First-principles data

barium-doped tetragonal HfO2 (space group P42/nmc) with Ba on 9.38% of its cation sites and compensating vacancies on 4.69% of its O sites, stress-free, one quasi-random Hf29Ba3O61 cell; r²SCAN+rVV10 (remark: the tetragonal cell is distorted, and is tetragonal only on average); cell volume divided by the number of cation sites 34.24 Å³